Q: What does PBEsol give for scheelite zirconium orthogermanate (remark: doubtful: it includes the strain energy of another functional's geometry)?
A: The formation energy per atom is -2.66 eV/atom.

Q: What does PBEsol+D3(BJ) give for a two-dimensional (2D) nanosheet of Cd3Pb2SiCl18?
A: The formation energy per atom is -1.01 eV/atom.

Q: What does PBE give for Ti4V2CN [P-3m1] (remark: doubtful: it includes the strain energy of another functional's geometry)?
A: The formation energy per atom is -0.57 eV/atom.

Q: What does MACE-MPA-0 (machine-learned potential) give for Au2Cu3NiSn2 [Pm]?
A: The formation energy per atom is -0.04 eV/atom.

Task: estimate the vdW-DF-cx result for MnFe2Co2Ni7 [P-4m2].
Answer: formation energy per atom -0.05 eV/atom

Task: estimate the PET-MAD-S 1.6 (machine-learned potential) result for CdGeAs2 [Aem2].
Answer: formation energy per atom -0.11 eV/atom
As measured, CdGeAs2 (I-42d) has a formation enthalpy of -64.8 kJ/mol.

Task: estimate the PBEsol result for KAl4O6I [P6/mmm].
Answer: formation energy per atom -2.24 eV/atom

Task: estimate the PBEsol result for TiMoN2 [P3m1] (remark: doubtful: it includes the strain energy of another functional's geometry).
Answer: formation energy per atom -1.17 eV/atom

Q: What does SCAN give for Ti3VSi8 [C222] (remark: doubtful: it includes the strain energy of another functional's geometry)?
A: The formation energy per atom is -0.50 eV/atom.

Q: What does PBEsol give for MnGaSe2Br [P2/m] (remark: not the ground state)?
A: The formation energy per atom is -0.31 eV/atom.

Task: estimate the PBE result for PbVO4 [I41/amd].
Answer: formation energy per atom -1.75 eV/atom

Task: estimate the LDA result for GaAl2P3 [P3m1].
Answer: formation energy per atom -0.54 eV/atom